DFT results

According to r2SCAN+rVV10, one N2 molecule in Y2Si2O7 with an amorphous structure (at one cell's lowest site, centred 2.39 Å from the nearest atom of the undisturbed glass, closest contact N to O 2.54 Å, at rest) (remark: a learned potential made the glass) has a q_Bader(molecule) of -0.08 e, a bond length of the molecule of 1.113 Å, a maximum atomic displacement of the glass of 0.20 Å and a glass strain energy of 0.22 eV.
At the r2SCAN+rVV10 level, one N2 molecule in amorphous Nb2O5 (at one cell's lowest site, centred 2.4 Å from the nearest atom of the undisturbed glass, closest contact N to O 2.61 Å, at rest) (remark: a learned potential made the glass) shows a q_Bader(molecule) of -0.04 e, a bond length of the molecule of 1.112 Å, a maximum atomic displacement of the glass of 0.31 Å and a glass strain energy of 0.14 eV.
According to r2SCAN+rVV10, one H2 molecule in ZnSnO3 with an amorphous structure (at one cell's lowest site, centred 2.42 Å from the nearest atom of the undisturbed glass, closest contact H to O 2.18 Å, at rest) (remark: a learned potential made the glass; for the intact gas, which may also react with the glass) has a q_Bader(molecule) of -0.01 e, a bond length of the molecule of 0.750 Å, a maximum atomic displacement of the glass of 0.42 Å and a glass strain energy of 0.05 eV.
According to r2SCAN+rVV10, one CH4 molecule in GeS2 with an amorphous structure (at one cell's bottleneck, centred 2.28 Å from the nearest atom of the undisturbed glass, closest contact H to S 2.67 Å, at the transition state) (remark: a learned potential made the glass; what the saddle joins is unconfirmed; the barrier is only a lower bound for its path; one of the path's saddles is unconfirmed, so the barrier may be too low) has a q_Bader(molecule) of -0.02 e, a maximum bond length in the molecule of 1.092 Å, a maximum atomic displacement of the glass of 0.93 Å and a glass strain energy of 0.69 eV.
According to r2SCAN+rVV10, one N2 molecule in GeO2 with an amorphous structure (at one cell's lowest site, centred 3.22 Å from the nearest atom of the undisturbed glass, closest contact N to O 3.02 Å, at rest) (remark: a learned potential made the glass) has a q_Bader(molecule) of -0.01 e, a bond length of the molecule of 1.112 Å, a maximum atomic displacement of the glass of 0.05 Å and a glass strain energy of 0.01 eV.
According to r2SCAN+rVV10, one H2O molecule in amorphous CaMgSi2O6 (at one cell's bottleneck, in a ring of 4 Ca, 1 Si and 5 O atoms, centred 1.83 Å from the nearest atom of the undisturbed glass, closest contact H to O 1.47 Å, at the transition state) (remark: a learned potential made the glass; bonds of the glass change; for the intact gas, which may also react with the glass) has a q_Bader(molecule) of -0.06 e, a maximum bond length in the molecule of 1.012 Å, a maximum atomic displacement of the glass of 0.70 Å and a glass strain energy of 1.20 eV.
According to r2SCAN+rVV10, one N2 molecule in amorphous As2Se3 (at one cell's bottleneck, centred 2.36 Å from the nearest atom of the undisturbed glass, closest contact N to Se 2.76 Å, at the transition state) (remark: a learned potential made the glass; one of the path's saddles is unconfirmed, so the barrier may be too low; a lower path may be missing) has a q_Bader(molecule) of -0.12 e, a bond length of the molecule of 1.118 Å, a maximum atomic displacement of the glass of 1.11 Å and a glass strain energy of 0.76 eV.
According to r2SCAN+rVV10, one NH3 molecule in amorphous GeSe2 (at one cell's lowest site, centred 2.79 Å from the nearest atom of the undisturbed glass, closest contact N to Ge 1.99 Å, at rest) (remark: a learned potential made the glass; bonds of the glass change) has a q_Bader(molecule) of 0.11 e, a maximum bond length in the molecule of 1.033 Å, a maximum atomic displacement of the glass of 1.16 Å and a glass strain energy of 0.85 eV.
At the r2SCAN+rVV10 level, one H2 molecule in amorphous GeSe (at one cell's lowest site, centred 3.35 Å from the nearest atom of the undisturbed glass, closest contact H to Se 3.09 Å, at rest) (remark: a learned potential made the glass) shows a q_Bader(molecule) of -0.02 e, a bond length of the molecule of 0.748 Å, a maximum atomic displacement of the glass of 0.07 Å and a glass strain energy of 0.00 eV.
According to r2SCAN+rVV10, one NH3 molecule in a-SiOₓ (x = 1.75, Si40O70 model) (at one cell's bottleneck, in a ring of 8 Si and 7 O atoms, centred 2.39 Å from the nearest atom of the undisturbed glass, closest contact H to O 1.98 Å, at the transition state) (remark: the glass is a bond-switching model) has a q_Bader(molecule) of 0.02 e, a maximum bond length in the molecule of 1.018 Å, a maximum atomic displacement of the glass of 0.36 Å and a glass strain energy of 0.31 eV.